First-principles data

Task: estimate the ωB97M-V//ωB97X-D3(BJ) result for the gas-phase dissociation Htfac⁺ (rearranged) → CH3C(O)CHC(CF2)OH⁺ + F (parent molecule: trifluoroacetylacetone (enol)) (remark: not checked against measurements).
Answer: dissociation energy D_0 3.57 eV

Q: What does PBEsol give for perovskite BaTiO3 with 2 Zr for Ti in 8 formula units (one quasi-random cell, stress-free, space group Cm, pseudocubic axes a ≤ b ≤ c, single domain at 0 K and fixed strain) (remark: the same calculation in r2SCAN+rVV10 missed its lab check; the cell is polar, so this may be a frozen ferroelectric's response)?
A: The directionally averaged static relative permittivity ε_r is 44.3, the static dielectric constant along a is 52.3, the static permittivity ε_b is 52.3 and the c-axis static dielectric constant is 28.5.

Task: estimate the ωB97X-D3(BJ) result for gaseous Zr(allyl)Cl3 (name: (allyl)trichlorozirconium).
Answer: ZPE 2.017 eV

Q: What does LAK on r²SCAN geometries give for an In atom (neighbours O at 2.09, 2.15, 2.24, 2.26, 2.37 and 2.38 Å; nearest metal Ga at 3.11 Å; 5.3 Å from the defect) at an O vacancy (charge +1; the missing O was bonded to 1 In and 2 Ga; nearest metals Ga at 1.7 Å, Ga at 1.9 Å, In at 2.6 Å, Ga at 3.1 Å and Zn at 3.4 Å) in amorphous 2:1:2 indium-gallium-zinc oxide (remark: a learned potential made the glass; this form is never the stable one in HSE06)?
A: The s-orbital spin population in the atom's PAW sphere is 0.001 electrons, the p spin population ρ_p inside the atom's PAW sphere is 0.001 electrons and the l = 2 spin population in the atom's PAW augmentation sphere is 0.001 electrons.

Task: estimate the PBE0-D3(BJ)//ωB97X-D3(BJ) result for the AlCl₃⁻ + NH₃⁺ ion-pair channel of gas-phase AlCl₃(NH₃) under electron impact (remark: not checked against measurements).
Answer: thermochemical threshold E_th(0 K) 10.16 eV

Q: What does r2SCAN give for a Zn atom (bonded to 4 O and 1 H; to 4 O without the defect; 1.76 Å from the defect) at interstitial H (charge -1; as H on metal; nearest metals Zn at 1.7 Å, Zn at 1.8 Å, Ga at 2.5 Å, Zn at 3.1 Å and Ga at 3.3 Å) in amorphous oxide of Ga and Zn in the atomic ratio 1:1 (remark: not checked against measurements; a learned potential made the glass; usually not the lowest form at this charge; without the cell's charged background, about 0.2 eV higher per unit of positive charge; with the core hole its sign may differ)?
A: The initial-state Zn 1s binding energy relative to the average for zinc in the defect-free film is -0.23 eV and the initial-state Zn 1s core-level binding energy shift relative to the same atom in the defect-free structure is -0.30 eV.

Task: estimate the HISS result for a Ga dangling bond (backed by three N) with added F near the interface of SiO2 on the polar faces of GaN (0.6 Å into the GaN from interface 1, the Ga face, (0001), of GaN against SiO2) (remark: one site in one model; the site was built around H, so may be tight; a lower structure may be missing; not checked against measurements).
Answer: F binding energy at fixed charge state q = 0 (free-atom reference, positive = bound) 5.47 eV, fluorine binding energy referenced to the free atom (Fermi energy at the GaN valence-band maximum, positive if favourable) 2.06 eV, E_b vs. free F atom (E_F = E_v + E_g/2 in GaN, > 0 if bound) 4.09 eV and fluorine binding energy referenced to the isolated atom in the n-type limit (Fermi energy at the CBM of GaN, positive if favorable) 5.47 eV

Q: What does r2SCAN give for a vacancy of O next to a vacancy of O in bixbyite In2O3 (Ia-3) (in its lowest form at each charge) (remark: not checked against measurements)?
A: The Ω_rel for q = +2 with E_F at the valence-band maximum is 2.9 Å^3, the relaxation volume at charge +2, Fermi level at the bottom of the conduction band is 13.7 Å^3, the minimum dE_f/dε over defect orientations for biaxial tensile strain in the (001) plane, q = +2, E_F at the VBM is -46 meV/%, the (dE_f/dε_∥)_max over orientations, (001) biaxial strain, tension positive, q = +2, E_F = E_VBM is -22 meV/%, the strain derivative of the defect formation energy for uniaxial stress along [110] (tensile strain positive), charge state +2, E_F at the VBM, minimum over defect orientations is -50 meV/% and the max. dE_f/dε over orientations (uniaxial stress ∥ [110], tensile ε > 0, q = +2, E_F = E_VBM) is 18 meV/%.

Task: estimate the r2SCAN result for monoclinic Hf₀.₅Zr₀.₅O₂, space group P21/c, with Ca on 6.25% and W on 6.25% of cation sites (stress-free, one quasi-random Hf14Zr14Ca2W2O64 cell) (remark: not checked against measurements).
Answer: energy relative to the polar o-phase (Pca2_1) -43.1 meV per formula unit

Q: What does ωB97M-V//r²SCAN+rVV10 give for the etch step *Ti + *OH + HCl(g) → *Ti-Cl + H2O(g) (HCl turning OH into H2O; once the site has reacted with 1 HCl) on bare anatase TiO₂(101) surface (1.16 nm² cell) (remark: not checked against measurements)?
A: The energy of adsorption before the reaction step (negative if bound) is -0.64 eV, the reaction energy ΔE = E(separated products) − E(separated reactants) is 0.09 eV, the E(adsorbed products) − E(separated reactants) is -0.61 eV and the product desorption energy is 0.70 eV.

Task: estimate the ωB97X-D3(BJ) result for the pre-reaction adduct of MoCl₅ with the OSiH₂OSiH₂ ring en route to Mo(OSiH₂OSiH₂Cl)Cl₄ in the gas phase (doublet; second reactant: a molecular model of a siloxane ring of two Si; surface modeled: silica).
Answer: ΔS with respect to the free reactants at 298 K and 1 bar -162.2 J/(mol K), q_Hirshfeld (first reactant fragment) -0.07 e and total spin population on the atoms of the first reactant 1.00

Task: estimate the ωB97M-V//ωB97X-D3(BJ) result for the gas-phase dissociation LaCl2(NHMe)⁻ → LaCl(NHMe)⁻ + Cl (remark: not checked against measurements).
Answer: dissociation energy D_0 5.39 eV